First-principles data

We ran rev-vdW-DF2 on r²SCAN+rVV10 geometries on one CH4 molecule in SiO<sub>2</sub> glass (at one cell's bottleneck, in a ring of 7 Si and 7 O atoms, centred 2.02 Å from the nearest atom of the undisturbed glass, closest contact H to O 1.96 Å) (remark: not checked against measurements; a learned potential made the glass) and found that its permeation barrier (highest point on the lowest-barrier path through the glass, relative to the free gas) is 1.51 eV and its bottleneck energy of the easiest diffusion path through the glass, relative to the most stable site is 1.73 eV. We ran r2SCAN meta-GGA on a Zn atom (bonded to 4 O; 2.64 Å from the defect) at interstitial H (charge -1; as a hydroxyl; nearest metals Zn at 2.5 Å, In at 2.6 Å, Zn at 2.6 Å, In at 3.0 Å and Zn at 3.0 Å) in amorphous InGaZnO4 of low density (4.75 g/cm³) (remark: such values missed their lab check; a learned potential made the glass; it may ionize in a larger cell; metals trap two of the electrons, and in HSE06 such forms are almost never as stable as charge +1) and found that its ⁶⁷Zn quadrupolar coupling constant C_Q is 25.7 MHz and its η (EFG) is 0.19.